Cu substituting for Sn in ilmenite-type ZnSnO3 [R-3] (1 in 8) was studied in PBEsol, where its substitution energy equals 5.00 eV.
Within r²SCAN+D4, N-site O ($\mathrm{O_{N}}$) in monoclinic GaAlNSb [Cc] (substituted fraction x = 1/8) (remark: doubtful: it includes the strain energy of another functional's geometry) is found to have a substitution energy of -1.85 eV.
Within LAK, Pt-site Rh ($\mathrm{Rh_{Pt}}$) (site 1 of 2) in monoclinic TiSnPt$_2$S$_8$ [P2/m] (substituted fraction x = 1/4) (remark: doubtful: it includes the strain energy of another functional's geometry) is found to have a substitution energy of 0.48 eV.
Within PBEsol, Al-site Ga ($\mathrm{Ga_{Al}}$) in orthorhombic MnAlF$_5$ [Cmcm] (substituted fraction x = 1/6) is found to have a substitution energy of 3.78 eV.